Computed values

compound	symmetry	functional	excess of the smallest direct bandgap over the fundamental bandgap at the DD-r2SCANH level [eV]
Cd1 Cu1 Ga1 S3	C222₁	DD-r2SCANH with spin-orbit coupling	0.00
Al2 Ga1 In1 O6	C2/c	DD-r2SCANH with spin-orbit coupling	0.00
Ba5 O2 Sb2	Cc	DD-r2SCANH with spin-orbit coupling	0.04
In6 O12 Te1	R-3	DD-r2SCANH with spin-orbit coupling	0.00
As1 In1 Mg2 N4	Pmn2₁	DD-r2SCANH with spin-orbit coupling	0.06
Cl1 N1 Si1	Pca2₁	DD-r2SCANH	0.00
delafossite CuGaO2	R-3m	DD-r2SCANH with spin-orbit coupling	1.30
barium orthophosphate	R-3m	DD-r2SCANH with spin-orbit coupling	0.05
K2 Te2 Zn1	Ibam	DD-r2SCANH with spin-orbit coupling	0.22
Ge1 Nb2 O6	C2/c	DD-r2SCANH with spin-orbit coupling	0.07
orthorhombic molybdenum hexafluoride	-	DD-r2SCANH with spin-orbit coupling	0.00
potassium tetratitanate	C2/m	DD-r2SCANH	0.08
Ca3CdO4	Cmmm	DD-r2SCANH with spin-orbit coupling	0.30
Ba5 Cr1 N5	C2/m	DD-r2SCANH with spin-orbit coupling	0.16
LaHCl2	P63/mmc	DD-r2SCANH with spin-orbit coupling	0.00
AlSb	F-43m	DD-r2SCANH with spin-orbit coupling	0.65